Computed values

missing O atom with N added, near the boundary of amorphous Al2O3 on amorphous InGa3Zn2O8, 5.2 Å into the a-Al2O3 from interface 1 | TASK (remark: one site in one model; shallow levels aren't counted; the defect moves or rebonds away from this site; includes a wider rearrangement of the stack; a more oxidized form may be more stable) | stable charge with the Fermi level at the VBM of amorphous InGa3Zn2O8: 5 e
Zn_Hf point defect close to the interface of amorphous HfO2 on amorphous InGa3Zn2O8, d = 5.6 Å from interface 2 into a-HfO2, local coordination 7 × O | TASK (remark: one site in one model; shallow levels aren't counted; includes a wider rearrangement of the stack) | stable charge with the Fermi level at the VBM of amorphous InGa3Zn2O8: 0.00 e | stable charge with the Fermi level at the CBM of amorphous InGa3Zn2O8: -2 e